Computed values

Within r²SCAN, KNaGeF6 [Pnma] (remark: has imaginary modes) is found to have a most negative phonon frequency of -59 cm-1, a max. phonon frequency of 663 cm-1 and a highest Γ-point LO phonon wavenumber of 663 cm-1.
YPSe3S [#2] was studied in r2SCAN and r2SCAN+rVV10, where its static relative permittivity equals 8.7.
Within r²SCAN, BaCa2Ti2H14 [#139] is found to have an ε∞ of 4.98, an ε_ionic of 6.90, an index of refraction (n) of 2.23, a birefringence magnitude of 0.268, a normal-incidence reflectance below the band gap of 0.145 and an electronic polarizability volume of 25.0 Å³ per formula unit.
BaCu2O2 [#141] was studied in r²SCAN, where its 1D RMS atomic displacement (O, 0 K) equals 6.4 pm, its 1D RMS atomic displacement (O, 300 K) equals 12.1 pm, its 1D RMS atomic displacement (Cu, 0 K) equals 5.2 pm, its 1D RMS atomic displacement (Cu, 300 K) equals 12.6 pm, its 1D RMS atomic displacement (Ba, 0 K) equals 4.0 pm and its 1D RMS atomic displacement (Ba, 300 K) equals 10.5 pm.
Within r²SCAN, W3Se4S2 [P-6m2] is found to have a refractive index for light polarized perpendicular to the c axis of 3.705 and a refractive index nc (E ∥ c) of 2.302.
Within r2SCAN+U, Ba3FeTa2O9 [#12] (remark: has imaginary modes; without LO-TO splitting) is found to have a maximum zone-center phonon frequency (no LO-TO splitting) of 813 cm-1.
Within r2SCAN+rVV10 and PBEsol+U, TcBr3 [#59] is found to have a static relative permittivity of 6.1.
Within r2SCAN+rVV10, ZnIn2Te3S [#1] (evaluated at temperature T = 600 K) is found to have a lattice thermal conductivity κL of an individual 100 nm crystallite along the a axis of 1.3 W m-1 K-1, a lattice thermal conductivity along the b axis within a single 100 nm grain of 1.3 W m-1 K-1 and a lattice thermal conductivity along the c axis within a single 100 nm grain of 1.4 W m-1 K-1.
Holes in CuGaI4 [I-4] was studied in r2SCAN + SOC, where its Seebeck coefficient at 600 K and a carrier concentration of 1e+18 cm⁻³ equals 677 μV/K, its Seebeck coefficient at 600 K and a carrier concentration of 1e+19 cm⁻³ equals 479 μV/K, its Seebeck coefficient at 600 K and a carrier concentration of 1e+20 cm⁻³ equals 286 μV/K and its Seebeck coefficient at 600 K and a carrier concentration of 1e+21 cm⁻³ equals 118 μV/K.
The Cd 3d5/2 core level of HgCd3Te4 [P-43m] was studied in HSE, where its core-level-to-VBM binding energy difference equals 402.22 eV.
Within r²SCAN, Cu2MgSiSe3S [#8] is found to have a max. phonon frequency of 487 cm-1, a highest Γ-point LO phonon wavenumber of 487 cm-1, a DOS-weighted average phonon frequency ωav of 197 cm-1, a Debye temperature from the first moment of the phonon density of states of 377 K, a width of the widest forbidden frequency range between phonon bands of 59 cm-1 and a ZPE of 36.6 meV atom⁻¹.
Within r2SCAN+rVV10, Cd4Te3Se [#215] is found to have a vibrational contribution to the free energy at 50 K of 18 meV atom⁻¹, a vibrational contribution to the free energy at 100 K of 9 meV atom⁻¹, a vibrational contribution to the free energy at 200 K of -22 meV atom⁻¹, a vibrational contribution to the free energy at 298 K of -65 meV atom⁻¹, a vibrational contribution to the free energy at 600 K of -240 meV atom⁻¹ and a vibrational contribution to the free energy at 1000 K of -533 meV atom⁻¹.